Relaxed structures from a DFT study of an NbOI2-type monolayer of TaOClI (Cl and I on alternate bridges, with the metals paired across Cl)

They can include metastable forms, forms that only their symmetry keeps from distorting, and reference structures, such as a clean host or a free molecule. Many lattices were held, and may come from another functional.

A free-standing sheet (2 Cl, 2 I, 2 O and 2 Ta atoms), relaxed in r2SCAN+rVV10:
8
Lattice="3.8502 0 0 0 7.1159 0 0 0 18" pbc="T T F"
Cl 0.05 0 7.033
I 0.05 3.558 7.052
Ta 0.05 1.45 9
O 1.975 1.51 9
O 1.975 5.606 9
Ta 0.05 5.665 9
I 0.05 3.558 10.948
Cl 0.05 0 10.967

A free-standing sheet (2 Cl, 2 I, 2 O and 2 Ta atoms), relaxed in r2SCAN+rVV10 with the lattice free:
8
Lattice="3.8502 0.0002 0 -0.0004 7.1161 0 0 0 18" pbc="T T F"
Cl 0.05 0 7.033
I 0.05 3.558 7.052
Ta 0.05 1.45 9
O 1.975 1.51 9
O 1.975 5.607 9
Ta 0.049 5.666 9
I 0.05 3.558 10.948
Cl 0.05 0 10.967

A free-standing sheet (2 Cl, 2 I, 2 O and 2 Ta atoms), relaxed in r2SCAN+rVV10 with the lattice free:
8
Lattice="3.8482 0 0 0 6.897 0 0 0 18" pbc="T T F"
I 0.05 0 6.685
Cl 0.05 3.448 7.364
Ta 0.05 1.52 9
O 1.974 1.587 9
O 1.974 5.31 9
Ta 0.05 5.377 9
Cl 0.05 3.448 10.636
I 0.05 0 11.315

A free-standing sheet (2 Cl, 2 I, 2 O and 2 Ta atoms), relaxed in r2SCAN:
8
Lattice="3.8563 0 0 0 7.1538 0 0 0 18" pbc="T T F"
Cl 0.05 0 7.035
I 0.05 3.577 7.056
Ta 0.05 1.455 9
O 1.978 1.514 9
O 1.978 5.64 9
Ta 0.05 5.699 9
I 0.05 3.577 10.944
Cl 0.05 0 10.965

A free-standing sheet (2 Cl, 2 I, 2 O and 2 Ta atoms), relaxed in r2SCAN with the lattice free:
8
Lattice="3.8562 0.0001 0 -0.0005 7.1542 0 0 0 18" pbc="T T F"
Cl 0.05 0 7.035
I 0.05 3.577 7.056
Ta 0.05 1.455 9
O 1.978 1.514 9
O 1.978 5.641 9
Ta 0.05 5.699 9
I 0.05 3.577 10.944
Cl 0.05 0 10.965

A free-standing sheet (2 Cl, 2 I, 2 O and 2 Ta atoms), relaxed in r2SCAN with the lattice free:
8
Lattice="3.8546 0 0 0 6.9332 0 0 0 18" pbc="T T F"
I 0.05 0 6.687
Cl 0.05 3.467 7.369
Ta 0.05 1.527 9
O 1.977 1.59 9
O 1.977 5.343 9
Ta 0.05 5.406 9
Cl 0.05 3.467 10.631
I 0.05 0 11.313

A free-standing sheet (2 Cl, 2 I, 2 O and 2 Ta atoms), relaxed in PBEsol:
8
Lattice="3.8519 0 0 0 7.0966 0 0 0 18" pbc="T T F"
Cl 0.05 0 7.05
I 0.05 3.548 7.071
Ta 0.05 1.454 9
O 1.976 1.517 9
Ta 0.05 5.643 9
O 1.976 5.58 9
Cl 0.05 0 10.95
I 0.05 3.548 10.929

A free-standing sheet (2 Cl, 2 I, 2 O and 2 Ta atoms), relaxed in PBEsol with the lattice free:
8
Lattice="3.8518 0.0001 0 -0.0006 7.0967 0 0 0 18" pbc="T T F"
Cl 0.05 0 7.051
I 0.049 3.548 7.071
Ta 0.049 1.454 9
O 1.975 1.517 9
Ta 0.05 5.643 9
O 1.975 5.58 9
Cl 0.05 0 10.949
I 0.049 3.548 10.929

A free-standing sheet (2 Cl, 2 I, 2 O and 2 Ta atoms), relaxed in PBEsol with the lattice free:
8
Lattice="3.8505 0 0 0 6.8732 0 0 0 18" pbc="T T F"
I 0.05 0 6.707
Cl 0.05 3.437 7.37
Ta 0.05 1.525 9
O 1.975 1.585 9
Ta 0.05 5.348 9
O 1.975 5.288 9
Cl 0.05 3.437 10.63
I 0.05 0 11.293

A free-standing sheet (2 Cl, 2 I, 2 O and 2 Ta atoms), relaxed in LDA:
8
Lattice="3.8308 0 0 0 7.0321 0 0 0 18" pbc="T T F"
Cl 0.049 0 7.062
I 0.049 3.516 7.077
Ta 0.049 1.444 9
O 1.965 1.508 9
O 1.965 5.524 9
Ta 0.05 5.588 9
Cl 0.049 0 10.938
I 0.049 3.516 10.923

A free-standing sheet (2 Cl, 2 I, 2 O and 2 Ta atoms), relaxed in LDA with the lattice free:
8
Lattice="3.8308 0.0002 0 -0.0005 7.0322 0 0 0 18" pbc="T T F"
Cl 0.049 0 7.063
I 0.049 3.516 7.077
Ta 0.049 1.444 9
O 1.965 1.509 9
O 1.965 5.524 9
Ta 0.049 5.588 9
Cl 0.049 0 10.937
I 0.049 3.516 10.923

A free-standing sheet (2 Cl, 2 I, 2 O and 2 Ta atoms), relaxed in LDA with the lattice free:
8
Lattice="3.8293 0 0 0 6.8096 0 0 0 18" pbc="T T F"
I 0.049 0 6.719
Cl 0.049 3.405 7.376
Ta 0.049 1.515 9
O 1.964 1.577 9
O 1.964 5.232 9
Ta 0.049 5.295 9
Cl 0.049 3.405 10.624
I 0.049 0 11.281
